{"formula": "low-density a-InGaZnO₄ (ρ = 5.53 g/cm³)", "case": "O atom (bonded to 1 In and 2 Ga at 1.85 to 2.20 Å), non-defective cell, melt-quench realization 3", "xc": "LAK on r²SCAN geometries", "remark": "such values missed their lab check; a learned potential made the glass", "C_Q (e²qQ/h) of ¹⁷O [MHz]": 5.16}
{"formula": "amorphous In2O3", "case": "O atom (bonded to 4 In at 2.06 to 2.22 Å), defect-free, quenched sample 2", "xc": "HSE06 on r²SCAN geometries", "remark": "such values missed their lab check; a learned potential made the glass", "C_Q (e²qQ/h) of ¹⁷O [MHz]": -2.74}